A Si atom (in Cl3Si; bonded to 3 Cl, and to 2 O of the surface) of reacted SiCl4 (split into Cl3Si (on Hf and O) and Cl (with no bond to the surface)) on HfO2(-111) (monoclinic, hydroxylated, 2.3 terminal OH + 2.3 bridging OH + 2.3 H2O per nm²) (coverage 0.76 × 10¹⁴ cm⁻²) was studied in PBEsol ΔSCF on r2SCAN+rVV10 geometries (remark: not checked against measurements; other products may be lower), where its Si 2p3/2 binding energy shift relative to Si bonded to 4 Cl in gas-phase SiCl4 equals -2.78 eV.
Within rev-vdW-DF2, a bilayer of GaSe-type GaInSe2 (Se-In-Ga-Se from the bottom) on SnSe2 sliding from AbC AccA to AbC BaaB stacking (stacking sequence read from the bottom up, capital letters denote anions, lattice-matched by strain) (remark: not checked against measurements) is found to have a lattice parameter of 3.871 angstrom, a change in electrostatic potential difference across the slab (vacuum above minus vacuum below) of -75.5 mV and a half the magnitude of the change in 2D out-of-plane polarization on switching of 0.334 pC/m.